Computed values

- Zn2GeTe4 (I-42m, #121), (101) face, 16.0 Å film: r2SCAN surface energy 0.27 J/m²
- Hf2Ga5 (P4/mbm, #127), (100) face, 9.3 Å film: PBEsol surface energy 1.62 J/m²
- La2ZnIn (P4/mmm), (110) surface, 8.0 Å film: r2SCAN+SOC surface energy 0.85 J/m²
- SrIrZnSn (R3m), (11-20) surface, 8.8 Å film: optB86b-vdW (remark: doubtful: it includes the strain energy of another functional's geometry) surface energy 1.03 J/m²
- Sc4TiIr5 (P4/mmm, #123), (110) face, 8.7 Å film: PBEsol surface energy 2.09 J/m²
- K2SrZn2S4 (C2/m, #12), (010) face, 4.0 Å film: r2SCAN+D3(BJ)-ATM surface energy 0.48 J/m²
- RuIrNi2Al4 (R-3m, #166), (11-20) face, 10.4 Å film: MACE-MPA-0 (machine-learned potential) surface energy 1.68 J/m²
- PdAu4In (C2/m, #12), (100) face, 4.3 Å film: PET-MAD-S 1.6 (machine-learned potential) surface energy 1.09 J/m²
- La6In2Al (P-62m, #189), (10-10) face, 21.9 Å film: HSE12s (remark: doubtful: it includes the strain energy of another functional's geometry) surface energy 0.87 J/m²
- Li2Ba2ZrS5 (C2/m, #12), (010) face, 8.0 Å film: PBEsol surface energy 0.58 J/m²
- BaCa2Mg2In2 (R-3m, #166), (11-20) face, 12.7 Å film: PBEsol surface energy 0.75 J/m²
- CrIr (P-6m2, #187), (11-20) face, 4.0 Å film: PET-OMat-S (machine-learned potential) surface energy 2.77 J/m²
- Sr2MgBi2 (Cmc21, #36), (110) face, 18.8 Å film: PET-MAD-S 1.6 (machine-learned potential) surface energy 0.79 J/m²
- SrIrCuZn (R3m, #160), (11-20) face, 8.6 Å film: HSE06 (remark: doubtful: it includes the strain energy of another functional's geometry) surface energy 1.03 J/m²
- BaAgBiTe3 (P21/m), (010) surface, 4.5 Å film: HSE06 surface energy 0.30 J/m²
- Mn3Ge (P63/mmc), (10-11) surface, 9.0 Å film: PBEsol (remark: doubtful) surface energy 2.46 J/m²